Simulation summary

DD-PBE0 gives LuTl2InCl6 (space group R3) (on the lattice of ScTl2InCl6) a calculated electronic band gap of 4.76 eV.
HSE06 gives Rh3PtGa2 (space group P2/m) (+2% (001) biaxial strain) a calculated electronic band gap of 0.00 eV.